First-principles data

| Compound | Theory | Remark | Step-down rate per path via exchange with a step-edge atom at 25 °C [s⁻¹] | Step-down rate per path via exchange with a step-edge atom at 100 °C [s⁻¹] | Step-down rate per path via exchange with a step-edge atom at 250 °C [s⁻¹] | Step-down rate per path via exchange with a step-edge atom at 400 °C [s⁻¹] |
|---|---|---|---|---|---|---|
| single titanium adatom at the B-type step edge, with its triangular microfacet, on cobalt (0001) | transition-state theory on RPBE | the same calculation in r2SCAN+rVV10 missed its lab check on barriers; the search for paths was incomplete; the prefactor is assumed, and may be tenfold off | 1.4e+06 | 2.6e+07 | 7.1e+08 | 4.5e+09 |
| a single Zn adatom at an A step (with a square microfacet) of Au(111) | transition-state theory on r2SCAN+rVV10 | this method missed its lab check on barriers; the prefactor is assumed, and may be tenfold off; only a scale, as the barrier is under 3 kT | 2.1e+11 | 3.3e+11 | 5.4e+11 | 7.2e+11 |